Simulation summary

the reaction SiCl3OCH(CH2N(CH3)2)(CH3)* → SiCl2OCH(CH2N(CH3)2)(CH3)* + Cl* on Ni-terminated δ-Ni2Si(100) (axes b < a < c) | harmonic transition-state theory on r²SCAN+rVV10//rev-vdW-DF2 (remark: the same calculation in rev-vdW-DF2 missed its lab check on barriers; it probably has a faster way to split; DFT didn't follow the whole path) | log10(k_1/s⁻¹), forward step, T = 200 °C: 9.1 | log10(k_1/s⁻¹), forward step, T = 300 °C: 9.6 | log10(k_1/s⁻¹), forward step, T = 400 °C: 10.0 | log10 of the reverse rate constant in s⁻¹ at 300 °C, per site at unit coverages: -3.7 | log10 of the probability of reaction per surface impingement from the gas at 300 °C: 0.0
rutile TiO2 with 1 Al for Ti and 1 F for O in 8 formula units, lowest arrangement found, (001) film at 0% biaxial strain, space group Cm, the ideal rutile cell's axes a ≤ b | GGA-PBEsol (remark: the same calculation in r2SCAN+rVV10 missed its lab check; the cell is polar, so this may be a frozen ferroelectric's response; r2SCAN+rVV10 missed a lab check of how strain shifts anatase's soft mode; undoped rutile TiO2 comes out much too soft) | wavenumber of the soft transverse optical phonon polarised along a: 91 cm-1 | frequency of the b-polarised soft phonon: 91 cm-1 | soft-mode frequency along the c axis: 91 cm-1 | relative contribution of the soft mode to the lattice dielectric constant along a: 0.12 | Δε_soft/ε_ion along b: 0.12 | c-axis soft-mode contribution normalized to the c-axis ionic dielectric constant: 0.12
the aqueous equilibrium [WO3(OH)]⁻ + C2H2O4 ⇌ [WO2(C2O4)(OH)(H2O)]⁻, ligand, in any protonation state: oxalate | DLPNO-CCSD(T)/CBS//B3LYP-D4 plus ωB97M-V/SMD solvation with no outer waters (remark: not checked against measurements, and ωB97M-V/SMD's mean absolute error on binding constants is 8.1 log units) | log K at 25 °C: 9.5
clean ruthenium (0001) versus OH-terminated amorphous SiO2 (4.1 OH/nm²), initial uptake of tricarbonyl(trimethylenemethane)ruthenium after the inhibitor aniline (100 Pa; a layer with a one-molecule gap in each cell wherever it stays), precursor gas at 10 Pa | transition-state theory on rev-vdW-DF2//r²SCAN+rVV10 (no better than guessing on published processes) (remark: this method missed its lab check on sticking probabilities; first steps on ideal surfaces, not a film's selectivity; one patch of a glass that a learned potential made; the reference surface relaxed to a lower form; the slab has a lower form; this approach missed its lab check on selectivity; uptake on Ru(0001) may be too high) | log10 of the uptake rate ratio of Ru(0001) to SiO2 at 150 °C: 8.7